Calculated properties

With r²SCAN, we obtain for SrPdAuZn [R3m] a colour CIELAB (L*) of 80, a colour CIELAB (a*) of 4, a colour CIELAB (b*) of 10 and a colour CIELAB (C*) of 10.
Calculations on LaPd4Au2 [I4/mmm] with r²SCAN yield a colour CIELAB (L*) of 77, a colour CIELAB (a*) of 1, a colour CIELAB (b*) of 3 and a colour CIELAB (C*) of 3.
With r²SCAN, we obtain for Ni6SiAs [P4/mmm] a colour CIELAB (L*) of 85, a colour CIELAB (a*) of -1, a colour CIELAB (b*) of 8 and a colour CIELAB (C*) of 8.
With r²SCAN, we obtain for VWIrPt [Pmmm] a colour CIELAB (L*) of 83, a colour CIELAB (a*) of -2, a colour CIELAB (b*) of 1 and a colour CIELAB (C*) of 2.
Calculations on BaFe2Ga9 [P6/mmm] with r²SCAN yield a colour CIELAB (L*) of 83, a colour CIELAB (a*) of -1, a colour CIELAB (b*) of 3 and a colour CIELAB (C*) of 3.
Calculations on MgMnO4 [C2221] with r²SCAN+U yield a colour CIELAB (L*) of 51, a colour CIELAB (a*) of 5, a colour CIELAB (b*) of 6 and a colour CIELAB (C*) of 8.
With r²SCAN, we obtain for Sr2Pd6BiSb [C2/m] a colour CIELAB (L*) of 77, a colour CIELAB (a*) of 1, a colour CIELAB (b*) of 1 and a colour CIELAB (C*) of 1.
With r²SCAN, we obtain for BaCaMg2Ni [P4/mmm] a colour CIELAB (L*) of 77, a colour CIELAB (a*) of -2, a colour CIELAB (b*) of 2 and a colour CIELAB (C*) of 3.